DFT results

formula & space group & case & functional & result \\
\hline
Pt5Ag3 & Cmmm & neutral Pt-on-Ag antisite (next to 4 Ag and 8 Pt), 32-atom cell & DFT (PBEsol) & electronic density of states near the Fermi level (within about 0.4 eV) 0.861 states/eV per atom \\
RuIr & Cm, no. 8 & - & rev-vdW-DF2 & electronic density of states near the Fermi level (within about 0.4 eV) 0.937 states/eV per atom \\
Cr$_2$Ti$_2$WC$_5$ & R-3m, no. 166 & vanadium atom occupying a tungsten lattice site, 1/4 substitution & r2SCAN meta-GGA & electronic density of states near the Fermi level (within about 0.4 eV) 0.385 states/eV per atom; spin polarization near E$_F$ 38.10 %; net μ$_{spin}$ per cell 14.95 μB; largest single-site spin moment (m$_{max}$) 1.963 μB \\
ZrTi5N6 & P4/mmm & neutral N vacancy (site 2 of 4), 48-atom cell & HSE06 hybrid DFT & electronic density of states near the Fermi level (within about 0.4 eV) 0.344 states/eV per atom \\